- Sc2N (I41/amd), (001) surface, 11.8 Å film: DFT (LDA) (remark: doubtful: it includes the strain energy of another functional's geometry) E<sub>surf</sub> 1.56 J m⁻²
- ordered Cd<sub>0.5</sub>Zn<sub>0.5</sub>S<sub>0.75</sub>Te<sub>0.25</sub>(11-20) surface (R3m), 4.0 Å thick layer: GAM theoretical E<sub>g</sub>^dir 2.508 eV
- CaInCl3 (Cmcm), Zn substituting for In, 1 in 6: rVV10 net magnetic moment of the simulation cell (spin only) 1 Bohr magnetons, highest spin magnetic moment among all atomic sites 0.417 Bohr magnetons
- CdSnZn<sub>2</sub>O<sub>4</sub> (Pm), neutral Cd-on-Zn antisite defect (site 2 of 2), pure-element reservoirs, 32-atom supercell: HSE06+D3(BJ) (remark: doubtful: it includes the strain energy of another functional's geometry) formation energy E<sub>f</sub> 1.11 eV
- Ga<sub>6</sub>Al<sub>2</sub>N<sub>7</sub>P (P3m1), As substitutional on N (site 3 of 7), x_As = 14.3%: DFT-PBEsol density of electronic states g(E) within roughly 0.4 eV on either side of the Fermi level 0.118 states/eV per atom
- MgCdZnO<sub>3</sub> (P2/m), neutral Mg-on-Zn antisite defect (site 1 of 2), pure-element reservoirs, 24-atom supercell: SevenNet-l3i5 (machine-learned potential) formation energy E<sub>f</sub> -2.69 eV
- Cu<sub>4</sub>Al<sub>3</sub> (R-3), neutral Al vacancy, 28 atoms/cell: DFT (r2SCAN) density of electronic states g(E) within roughly 0.4 eV on either side of the Fermi level 0.197 states/eV per atom
- K<sub>2</sub>BC<sub>3</sub>N<sub>3</sub>(010) surface (Fdd2), 13.3 Å thick layer: DFT (r2SCAN) VBM depth below vacuum 3.88 eV
- Sr<sub>3</sub>PtGa<sub>3</sub>Ge<sub>2</sub> (P-62m): N12 (remark: doubtful) density of electronic states g(E) within roughly 0.2 eV on either side of the Fermi level 0.368 states/eV per atom
- Sc4FeTe (C2/c), (001) surface, 10.1 Å film: optB88-vdW density of electronic states g(E) within roughly 0.2 eV on either side of the Fermi level 1.054 states/eV per atom
- PtCuAl2 (Fm-3m), neutral Pt-on-Al antisite, 32-atom cell, from the pure elements: DFT (LDA) (remark: doubtful: it includes the strain energy of another functional's geometry) formation energy E<sub>f</sub> 0.01 eV
- Pt<sub>4</sub>Mg<sub>5</sub>Ga (C2/m): hybrid DFT (HSE06) formation enthalpy -0.79 eV/atom
- Nb<sub>2</sub>GaC MAX phase, Ge substitutional on C, 1 in every 8 substituted: r2SCAN-L (remark: doubtful: it includes the strain energy of another functional's geometry) ΔE<sub>sub</sub> 4.08 eV
- MnFe8 (I4/mmm), (110) surface, 11.8 Å film: MEAM (force field) E<sub>surf</sub> 2.34 J m⁻²
- Ti<sub>2</sub>TaMo<sub>3</sub> (P3m1): DFT-PBEsol c<sub>33</sub> 314.7 GPa, c<sub>44</sub> 73.71 GPa, Poisson's ratio (Voigt–Reuss–Hill average) 0.355, polycrystalline longitudinal sound velocity 5.476 km s⁻¹, transverse wave speed c<sub>T</sub> in a polycrystalline solid 2.599 km s⁻¹, Debye characteristic temperature from elastic data 347.2 K
- Nb<sub>3</sub>CrAl<sub>2</sub>C<sub>2</sub>(11-20) surface (P3m1), 4.6 Å thick layer: DFT-PBEsol E<sub>surf</sub> 2.74 J m⁻²
- Co<sub>5</sub>NiCu<sub>2</sub> (Pmm2): DFT (r2SCAN) length of lattice vector a 2.482 angstrom, b-axis lattice constant 8.203 angstrom, unit-cell parameter c 4.293 angstrom
- Y<sub>2</sub>Rh<sub>3</sub>Au (R-3m), In substitutional on Au, 1 in every 4 substituted: PET-MAD-S 1.6 (machine-learned potential) ΔE<sub>sub</sub> 0.27 eV
- TlHfS<sub>2</sub>F(010) surface (P2<sub>1</sub>/m), 5.5 Å thick layer: hybrid DFT (HSE06) VBM depth below vacuum 5.90 eV
- SrRh<sub>2</sub>As<sub>2</sub>(100) surface (I4/mmm), 8.1 Å thick layer: DFT (LDA) density of electronic states g(E) within roughly 0.2 eV on either side of the Fermi level 0.370 states/eV per atom
- Al(001) surface (P4<sub>1</sub>32), 10.4 Å thick layer: hybrid DFT (HSE06) work function 4.05 eV; vs measured: Al (fcc, Fm-3m): work function 4.41 eV ((001) face)
- Co<sub>2</sub>Pt<sub>4</sub>Ni<sub>3</sub> (C2/m): EAM (force field) VRH shear modulus G 49.72 GPa, Young's modulus (Voigt–Reuss–Hill average) 137.7 GPa, Poisson's ratio (Voigt–Reuss–Hill average) 0.385, polycrystalline longitudinal sound velocity 4.096 km s⁻¹, transverse wave speed c<sub>T</sub> in a polycrystalline solid 1.770 km s⁻¹, Debye characteristic temperature from elastic data 256.6 K
- AsP<sub>3</sub> (Cm): r2SCAN+D3(BJ) density of electronic states g(E) within roughly 0.2 eV on either side of the Fermi level 0.057 states/eV per atom
- Ba<sub>3</sub>SrNb<sub>2</sub>O<sub>9</sub> (P-3m1), Cs substitutional on Ba (12-fold site), 1 in every 9 substituted: BEEF-vdW net magnetic moment of the simulation cell (spin only) 0.999 Bohr magnetons, highest spin magnetic moment among all atomic sites 0.113 Bohr magnetons